Zn8Te7Se (#216) | HSE06 | calculated E_gap with SO coupling 1.57 eV
Ni4Zn3Sb2O12 (#15) | r2SCAN+U | largest local moment 1.68 Bohr magnetons | saturation magnetisation μ_0M_s 0.00 T | energy gain of the FM state over the most stable alternative spin configuration -1 meV per magnetic atom